According to DFT-PBEsol, tetragonal Hf2TiInC in P4/mmm has a formation energy from the elements of -0.6 eV per atom.
At the LAK level, monoclinic B4N3P in Pm (remark: doubtful: it includes the strain energy of another functional's geometry) shows a formation energy from the elements of -0.6 eV per atom.
At the rev-vdW-DF2 level, tetragonal AgGaGe5 in P4/mmm (remark: doubtful: it includes the strain energy of another functional's geometry) shows a formation energy from the elements of 0.2 eV per atom.
According to MACE-MPA-0 (machine-learned potential), cubic Ba2HfPtO6 in Fm-3m has a formation energy from the elements of -2.6 eV per atom.
As measured, Ni2Si (anti-PbCl2 type, low-temperature form, Pnma) has a formation enthalpy of -132 kJ/mol, or -0.455 eV/atom (298 K). According to SCAN+rVV10, Ni2Si in Fm-3m has a formation energy from the elements of -0.4 eV per atom.
At the PET-OMat-S (machine-learned potential) level, RuCoAl in Cmcm shows a formation energy from the elements of -0.2 eV per atom.
According to DFT-PBEsol, AgAuPbO2 in C2/c has a formation energy from the elements of -0.5 eV per atom.
At the DFT-PBEsol level, tetragonal Sc2TiGaO in P4/mmm shows a formation energy from the elements of -1.5 eV per atom.
At the TPSS level, Yb2Ag3RuSi4 in C222 (remark: doubtful: it includes the strain energy of another functional's geometry) shows a formation energy from the elements of -0.4 eV per atom.
At the hybrid DFT (HSE06) level, triclinic RbPbSbBr5Cl in P1 shows a formation energy from the elements of -1.1 eV per atom.
According to hybrid DFT (HSE06), BaAg2Zn in R-3m has a formation energy from the elements of -0.2 eV per atom.
At the PET-OMAD-S (machine-learned potential) level, tetragonal ZrV in P4/nmm shows a formation energy from the elements of 0.1 eV per atom.
According to PBEsol+D3(BJ), tetragonal AgLaF4 in P4/mmm has a formation energy from the elements of -3.1 eV per atom.
According to hybrid DFT (HSE06), Ta5Mo3 in P4/mmm has a formation energy from the elements of -0.2 eV per atom.
At the hybrid DFT (HSE06) level, monoclinic Mg3Nb2O8 in C2/m shows a formation energy from the elements of -2.8 eV per atom.
At the optB88-vdW level, tetragonal ordered In0.25Ga0.5Al0.25As in P-42m shows a formation energy from the elements of -0.4 eV per atom.
At the MS2 level, RbBeAs in P-6m2 shows a formation energy from the elements of -0.4 eV per atom.
At the DFT-PBEsol level, trigonal Hg2Cd4SeTe5 in P3m1 shows a formation energy from the elements of -0.3 eV per atom.
According to HSE06+D3(BJ), Zr3SSe3Te2 in P3m1 has a formation energy from the elements of -1.4 eV per atom.
According to r2SCAN+rVV10, Sr3Mg2CoO6 in C2 has a formation energy from the elements of -2.6 eV per atom.
At the AM05 level, orthorhombic RbBeBr3 in Cmc21 (remark: doubtful: it includes the strain energy of another functional's geometry) shows a formation energy from the elements of -1.4 eV per atom.
According to SevenNet-0 (machine-learned potential), tetragonal AgGa2BiTe2 in I-4m2 has a formation energy from the elements of -0.2 eV per atom.
According to SCAN+rVV10, orthorhombic TaNi2B4 in Immm (remark: doubtful: it includes the strain energy of another functional's geometry) has a formation energy from the elements of -0.4 eV per atom.
At the MS0 level, Ti4CO in P2/m shows a formation energy from the elements of -1.3 eV per atom.